the reaction Rh(CH2CHCHCH2)(Cp)* → Rh(Cp)* + CH2CHCHCH2* on Rh(111) precovered with 5.7 NH per nm² (A = 1.57 nm²) was studied in harmonic transition-state theory on RPBE//rev-vdW-DF2 (remark: an adsorbate's ring lies on the surface, and has nearly left its metal; an adsorbed state may be short-lived; the barrier may be too high, as the path starts above the reactants' lowest state; the saddle has no imaginary mode on a rigid slab; DFT didn't follow the whole path; may be too fast, as any rise to the separated fragments isn't counted; the reactant is unbound in this method, so this means little), where its log10 k_fwd (s⁻¹) at 200 °C equals 3.6, its log10 k_fwd (s⁻¹) at 300 °C equals 5.3 and its log10 k_fwd (s⁻¹) at 400 °C equals 6.4.
Within harmonic transition-state theory on optB88-vdW//rev-vdW-DF2, the reaction Ir(hfac)(CO)2* → Ir(hfac)(CO)* + CO* on Ir(111) precovered with 6.2 CH3 per nm² (1.61 nm² cell, hfac: hexafluoroacetylacetonate) (remark: the same calculation in rev-vdW-DF2 missed its lab check on clean surfaces' barriers; may be too fast, as any rise to the separated fragments isn't counted) is found to have a log10 k_fwd (s⁻¹) at 200 °C of 10.0, a log10 k_fwd (s⁻¹) at 300 °C of 10.5, a log10 k_fwd (s⁻¹) at 400 °C of 10.9 and a log10 γ (reaction probability per gas-phase collision with the surface, no blocking by the layer, 300 °C) of 0.0.